| formula | space group | case | functional | remark | result |
|---|---|---|---|---|---|
| β-Si3N4(0001) with 6.0 NH2/nm² and 6.0 NH/nm² | - | band of the C-H stretch of CH3 bonded to N (one mode per cell) at the reacting site before the step N-Hf(NH2)(NEtMe)2* + NH3 → N-Hf(NH2)2(NEtMe)* + HNEtMe (earlier: Hf(NEtMe)4 binds at N-H and loses NEtMe as HNEtMe, then NH3 replaces the grafted group's NEtMe with NH2, releasing HNEtMe), 1.5 nm² cell | DFT-PBEsol | not checked against measurements | infrared intensity I⊥ (per cell, field perpendicular to the surface plane) 1.5 km/mol |
| polar orthorhombic (Pca21) ZrO2 with Sc on 12.5% of the cation sites and compensating vacancies on 3.12% of the O sites | - | (001) film at +2% biaxial strain, one quasi-random Zr28Sc4O62 cell, uniform polarization reversal through the tetragonal structure | DFT (LDA) | not checked against measurements; the polar phase is strongly distorted; probably an upper bound; the tetragonal structure is distorted | barrier height for polarization switching 13.0 meV per formula unit |
| outward diffusion of F at the Si-terminated tetragonal MoSi2(112) surface | - | the most weakly bound atom of an adsorbed layer of 9.7 F atoms/nm² (8 per cell), with the others left on the surface, from its most stable site 2.15 to 4.3 Å deep to that up to 2.15 Å deep | BEEF-vdW on rescaled rev-vdW-DF2 geometries | not checked against measurements; a whole plane shifted sideways, so it may depend on the slab's size; a lower route may have been missed | overall energy barrier without zero-point correction 0.54 eV |
| AlOs | Pm-3m | dissolved W, rich limits set by the pure elements or spontaneous vacancies, ignoring other compounds | PBEsol on r²SCAN geometries | the same calculation in r2SCAN missed its lab check; may not be converged with the cell's size; this route is in doubt | activation energy for Os-vacancy-mediated diffusion at equilibrium under Os-rich conditions, referenced to the most stable site 5.73 eV; equilibrium activation energy Q for diffusion via Os vacancies in the Al-rich limit, measured from its lowest-energy site 3.62 eV |